Calculated properties

1. NbReSTe₃ in P3m1, no. 156: rev-vdW-DF2 formation energy -0.22 eV/atom
2. AuCu₂AsTe₄ in P4̄2m, no. 111: GGA-PBE formation energy -0.02 eV/atom
3. Cd₃ZnTe₂Se₂ in Pm, no. 6: GGA-PBEsol formation energy -0.46 eV/atom
4. Si₅C₃Ge₂ in R3m, no. 160: LDA formation energy 0.44 eV/atom
5. HfSi₇C₈ in R3m, no. 160: GGA-PBE formation energy -0.18 eV/atom
6. Mg₂AsH in P4/mmm, no. 123: PET-OMAD-S (machine-learned potential) formation energy -0.42 eV/atom
7. TiNbSi₄ in Amm2, no. 38: revPBE (remark: doubtful: it includes the strain energy of another functional's geometry) formation energy -0.45 eV/atom
8. Ta3Nb3Pb2 in Pmm2: GGA-PBE (remark: doubtful: it includes the strain energy of another functional's geometry) formation energy 0.22 eV/atom
9. SnAl₂HfO₆ in P4/mmm, no. 123: r2SCAN+rVV10 formation energy -2.73 eV/atom
10. Y₂GaVO₇ in Cm, no. 8: LDA (remark: doubtful: it includes the strain energy of another functional's geometry) formation energy -3.12 eV/atom
11. LiAuSb in P4̄3m, no. 215: GGA-PBEsol (remark: doubtful: it includes the strain energy of another functional's geometry) formation energy -0.21 eV/atom
12. GeSc2Se2Te2 in I-4m2: PET-OMAD-S (machine-learned potential) formation energy -0.97 eV/atom
13. GaSc6InN8 in C2/m: LDA formation energy -1.81 eV/atom
14. CaFe2HfO6 in R32: GGA-PBEsol formation energy -2.23 eV/atom
15. CoAu₂InSb in P3m1, no. 156: GGA-PBE formation energy 0.16 eV/atom
16. Ga₃As₂Sb in C222, no. 21: PET-OMat-S (machine-learned potential) formation energy -0.25 eV/atom
17. Al5P3N2 in R3m: PET-MAD-S 1.6 (machine-learned potential) formation energy -0.74 eV/atom
18. SnAl2GeO6 in R3: MACE-MPA-0 (machine-learned potential) formation energy -2.18 eV/atom
19. Al2NP in P3m1: MACE-MPA-0 (machine-learned potential) formation energy -0.80 eV/atom
20. Sc4SSeTe4 in C2/m: r²SCAN (remark: doubtful: it includes the strain energy of another functional's geometry) formation energy -1.55 eV/atom
21. NbZrTiN₃ in P3m1, no. 156: GGA-PBEsol formation energy -1.67 eV/atom
22. In3GaN2As2 in Pmm2: PET-MAD-S 1.6 (machine-learned potential) formation energy -0.08 eV/atom
23. ZrSn₂SiO₈ in Cmm2, no. 35: r²SCAN (remark: doubtful: it includes the strain energy of another functional's geometry) formation energy -2.54 eV/atom
24. ordered Sc₀.₅In₀.₅N in R3̄m, no. 166: LDA formation energy -1.36 eV/atom